{"compound": "aqueous species V(OH)(H₂O)₅⁺", "system": "octahedral, quartet", "method": "B3LYP-D4/C-PCM with no outer waters", "r(V-OH) [angstrom]": 2.048, "shortest V–OH2 bond length [angstrom]": 2.184, "V–H2O bond length (max) [angstrom]": 2.204}
{"compound": "Br-passivated 2×1 Si(100) surface with each dimer atom capped by a single Br", "system": "one impact of a neutral 25 eV Ar atom, incident along the normal, aimed at a point 0.1 Å from the highest Si atom, on a line that passes 0.77 Å from Br 2.1 Å above the top and 0.10 Å from Si at the top, slab at 0 K, depths below the host's highest atom, negative above it", "method": "r²SCAN molecular dynamics", "remark": "one trajectory, not a mean", "distance of the incident particle from the nearest target atom 39.3 fs into the simulation [angstrom]": 2.52, "distance of the incident particle from the nearest target atom 50.3 fs into the simulation [angstrom]": 2.13, "distance of the incident particle from the nearest target atom 67 fs into the simulation [angstrom]": 2.49, "distance of the incident particle from the nearest target atom 81.9 fs into the simulation [angstrom]": 3.38, "distance of the incident particle from the nearest target atom 95.2 fs into the simulation [angstrom]": 3.96, "distance of the incident particle from the nearest target atom 108.8 fs into the simulation [angstrom]": 4.17}
{"compound": "one W atom replacing one Al atom 1.1 Å under the Al-terminated (110) face of Al₃Ta", "method": "BEEF-vdW on rescaled rev-vdW-DF2 geometries", "remark": "the same calculation in rev-vdW-DF2 missed its lab check on pure metals", "E_sub (W replacing Al, solid W and Al as references) [eV]": 1.35, "segregation energy E_seg with respect to the same type of site at a depth of 4.0 Å (negative if this site is favoured) [eV]": -0.26}
{"compound": "a-SiN:H ([H] = 20 at.%, cell composition Si₄₄N₆₂H₂₆)", "system": "reaction Si-N + NH3 → Si-NH2 + H-N of one molecule with one Si-N bond, at one 1.78 Å bond picked for a low transition state, with the attacked Si bonded to 1 H and 3 N, and the leaving N to 3 Si at angles of 107° and 120° to the bond, in the product", "method": "r²SCAN+rVV10", "remark": "the glass is a bond-switching model", "Bader charge on Si at the site of attack [e]": 2.98, "leaving N Bader charge [e]": -1.99, "Bader charge on the N atom of the molecule [e]": -1.64, "net atomic charge of the transferred H from Bader analysis [e]": 0.44}
{"compound": "hydrogenated amorphous silicon-carbon alloy (a-SiC:H) with 42 at.% H (model composition Si₄₀C₄₄H₆₀)", "system": "reaction Si-CH3 + HF → Si-F + CH4 of one molecule with one Si-CH3 bond, at one 1.88 Å bond picked as typical, with the attacked Si bonded to 4 C, and the leaving C to 3 H and 1 Si at angles of 106°, 108° and 120° to the bond, at the transition state", "method": "r²SCAN+rVV10", "remark": "the glass is a bond-switching model", "Bader charge on Si at the site of attack [e]": 2.70, "leaving C Bader charge [e]": -0.44, "Bader charge on the F atom of the molecule [e]": -0.78, "net atomic charge of the transferred H from Bader analysis [e]": 0.33}
{"compound": "amorphous SiO2 on amorphous InGaZnO4 (model 2)", "system": "O atom (bonded to 1 Si at 1.61 Å and 2 In at 2.17 to 2.22 Å; 0.5 Å into the amorphous InGaZnO4 from the interface) in a stack", "method": "HSE06 ΔSCF", "remark": "atoms' shifts narrowly missed their lab check; one small model of the interface", "O 1s core-level shift with respect to the mean binding energy in the a-InGaZnO₄ interior [eV]": 0.87}
{"compound": "polar dissociation of an isolated HfCl₂Br₂ molecule to HfCl₂Br⁺ and Br⁻ by electron impact", "method": "ωB97M-V//ωB97X-D3(BJ)", "remark": "not checked against measurements", "thermochemical threshold at 0 K [eV]": 8.93}
{"compound": "hydroxylated monoclinic ZrO₂(1̄11) surface (4.5 bridging OH/nm²)", "system": "C atom (in C5H7O2; bonded to 3 H and C; one of 2 alike) of reacted acetylacetone (enol) (split into C5H7O2 (on Zr) and H (on O)), coverage 0.75 per nm²", "method": "r²SCAN ΔSCF on r²SCAN+rVV10 geometries", "remark": "not checked against measurements; other products may be lower", "ΔEB(C 1s) relative to C bound to 3 H and C (non-H neighbor at 1.49 Å) in the free Hacac molecule [eV]": -1.36, "initial-state part of the C 1s shift (relative to C bonded to 3 H and C in gaseous Hacac, 1.49 Å from its heavy neighbour) [eV]": 0.02, "final-state (screening) part of the C 1s shift (relative to C bonded to 3 H and C in gaseous Hacac, 1.49 Å from its heavy neighbour) [eV]": -1.38}
{"compound": "interface-adjacent O vacancy for o-Hf₀.₅Zr₀.₅O₂(100) on a-SiO₂", "system": "0.3 Å into the orthorhombic Hf0.5Zr0.5O2 from interface 2, at a site bonded to 1 Hf + 1 Si + 1 Zr", "method": "HISS", "remark": "one site in one model; shallow levels aren't counted; the defect moves or rebonds away from this site; a charge that is stable in HSE06 wasn't tried in r2SCAN", "stable charge state with the Fermi level at the VBM of orthorhombic Hf₀.₅Zr₀.₅O₂ [e]": 2, "thermodynamically stable charge state at EF = E_CBM of orthorhombic Hf₀.₅Zr₀.₅O₂ [e]": -2}
{"compound": "isolated neutral As–Xe atom pair", "system": "lowest electronic state found, the interaction energy over the bare nuclei's repulsion", "method": "scalar-relativistic r²SCAN", "remark": "not checked against measurements", "screening function Φ(R = 3.5 Å)": 1.08e-05, "screening function Φ(R = 3.75 Å)": 3.7e-06}
{"compound": "surface-bound PF on silicon-terminated NiSi₂(111)", "method": "rev-vdW-DF2", "remark": "this method missed its lab check", "formation energy relative to HF(g), PH₃(g) and H₂(g) [eV]": -0.57}
{"compound": "dicobalt hexacarbonyl tert-butylacetylene adsorbed on bare RuAl(110)", "system": "coverage 1.00 per nm², intact", "method": "rev-vdW-DF2", "remark": "at best metastable, as a reacted form is lower in r2SCAN+rVV10", "shortest adsorbate–surface C–Ru distance [angstrom]": 1.98}